Calculated properties

Compound, Case, Functional, Closest O-Ti separation at the solute atom [Å], net atomic charge of the O solute (Bader) [e], V_Voronoi of the O solute [Å^3]
interstitial O at the Σ5 (210)[001] symmetric tilt grain boundary in rock-salt TiN, "most stable site, one solute atom per 0.80 nm²", r²SCAN, 1.78, -1.15, 14.1